First-principles data

Compound, Symmetry, Case, Theory, Remark, Result
Si-I, -, "Re_Si center, q = -1", DFT-r2SCAN, such values missed their lab check; one k-point can split like atoms by about 0.3 eV; the frozen core may make Si's shifts 10 to 20% too large, initial-state Si 2p binding-energy shift from the perfect crystal (mean over 4 atoms 2.3 Å from the defect's centre) -0.82 eV; initial-state Si 2p binding-energy shift from the perfect crystal (one atom 3.8 Å from the defect's centre) -0.34 eV; initial-state Si 2p binding-energy shift from the perfect crystal (mean over 11 atoms 3.9 Å from the defect's centre) -0.33 eV
4H-SiC, -, "O_i–O_i center, 4H phase, in the -2 charge state", DFT-r2SCAN, such values missed their lab check; the frozen core may make Si's shifts 10 to 20% too large, initial-state Si 2p binding-energy shift from the perfect crystal (one atom 1.3 Å from the defect's centre) -0.77 eV; initial-state Si 2p binding-energy shift from the perfect crystal (one atom 2.1 Å from the defect's centre) -0.82 eV; initial-state Si 2p binding-energy shift from the perfect crystal (mean over 2 atoms 2.7 Å from the defect's centre) -0.63 eV; initial-state Si 2p binding-energy shift from the perfect crystal (mean over 2 atoms 2.8 Å from the defect's centre) -0.83 eV; initial-state Si 2p binding-energy shift from the perfect crystal (one atom 3.2 Å from the defect's centre) -0.35 eV; initial-state Si 2p binding-energy shift from the perfect crystal (one atom 3.9 Å from the defect's centre) -0.86 eV
beta-Si3N4, -, "P_Si–P_Si center, q = 0", DFT-r2SCAN, such values missed their lab check, initial-state Si 2p binding-energy shift from the perfect crystal (mean over 2 atoms 3.1 Å from the defect's centre) -0.02 eV; initial-state N 1s binding-energy shift from the perfect crystal (one atom 3.5 Å from the defect's centre) 0.02 eV; initial-state Si 2p binding-energy shift from the perfect crystal (mean over 2 atoms 3.6 Å from the defect's centre) -0.04 eV; initial-state N 1s binding-energy shift from the perfect crystal (mean over 2 atoms 3.7 Å from the defect's centre) 0.59 eV; initial-state N 1s binding-energy shift from the perfect crystal (one atom 4.2 Å from the defect's centre) -0.37 eV
α-quartz SiO2, -, "S_O–C_Si center, q = 0", DFT-r2SCAN, such values missed their lab check; the frozen core may make Si's shifts 10 to 20% too large, initial-state Si 2p binding-energy shift from the perfect crystal (one atom 2.6 Å from the defect's centre) 0.07 eV; initial-state Si 2p binding-energy shift from the perfect crystal (one atom 2.9 Å from the defect's centre) 0.31 eV; initial-state Si 2p binding-energy shift from the perfect crystal (one atom 3.1 Å from the defect's centre) 0.29 eV; initial-state Si 2p binding-energy shift from the perfect crystal (one atom 3.3 Å from the defect's centre) 0.32 eV
zinc-blende SiGe, F-43m, "interstitial Si, an ordered alloy, charge +2", DFT-r2SCAN, such values missed their lab check; one k-point can split like atoms by about 0.3 eV; the frozen core may make Si's shifts 10 to 20% too large, initial-state Si 2p binding-energy shift from the perfect crystal (one atom 0.0 Å from the defect's centre) 1.54 eV; initial-state Si 2p binding-energy shift from the perfect crystal (mean over 4 atoms 2.5 Å from the defect's centre) 0.87 eV; initial-state Si 2p binding-energy shift from the perfect crystal (mean over 5 atoms 4.6 Å from the defect's centre) 0.49 eV
sinoite (Si2N2O), -, "V_O–F_O center, q = -1", DFT-r2SCAN, such values missed their lab check; the frozen core may make Si's shifts 10 to 20% too large, initial-state Si 2p binding-energy shift from the perfect crystal (one atom 1.4 Å from the defect's centre) -0.74 eV; initial-state Si 2p binding-energy shift from the perfect crystal (one atom 1.6 Å from the defect's centre) -1.02 eV; initial-state Si 2p binding-energy shift from the perfect crystal (one atom 2.6 Å from the defect's centre) -0.74 eV; initial-state Si 2p binding-energy shift from the perfect crystal (one atom 2.7 Å from the defect's centre) -0.60 eV; initial-state Si 2p binding-energy shift from the perfect crystal (one atom 3.9 Å from the defect's centre) -0.76 eV